First-principles data

Sr$_4$Au$_6$AlGa (space group Fmm2) by HSE06 → ΔH$_f$ -0.65 eV atom⁻¹
Zn$_3$SeTe$_2$ (space group C222), +1.5% biaxial strain in the (001) plane by PBE0 → calculated direct band gap 1.582 eV
ZrV$_2$C (space group Cmcm) by r²SCAN → reflectivity R(λ = 589 nm) 49.59 %, refractive index at a wavelength of 589 nm 3.874, extinction coefficient at 589 nm 2.643, refractive index at a wavelength of 193 nm 1.803, extinction coefficient at 193 nm 2.746
MnPd$_3$Ni$_4$ (space group I4/mmm) by WC → average DOS within approximately ±0.2 eV of the Fermi level 1.207 states/eV per atom, near-E$_F$ spin polarization -43.86 %, maximum spin magnetic moment on a single atom 3.389 Bohr magnetons
Fe7GaN2 (space group P4/mmm) by PET-OMat-S (machine-learned potential) → bulk modulus B$_0$ 139 GPa
Be$_3$ZnTe$_3$S (space group R3m), Cm order with 50% unlike pairs by PBEsol+D3(BJ) (remark: doubtful: it includes the strain energy of another functional's geometry) → E − E(R3m ordering) 0.003 meV atom⁻¹
Ti$_4$MoRu$_3$ (space group P4/mmm) by PET-OMat-S (machine-learned potential) → modulus of rigidity (Hill average) 81.06 GPa, isotropic Young's modulus in the Voigt–Reuss–Hill (VRH) scheme 214.0 GPa, elastic stiffness constant C$_{11}$ 345.5 GPa, elastic stiffness constant C$_{12}$ 132.3 GPa, elastic stiffness constant C$_{13}$ 121.8 GPa, elastic stiffness constant C$_{33}$ 340.0 GPa
C$_2$H$_6$N$_4$Se$_2$ (space group P2$_1$/c), at 3 GPa by r2SCAN+D3(BJ) (remark: without LO-TO splitting) → highest-frequency Γ mode without LO–TO splitting 3386 1/cm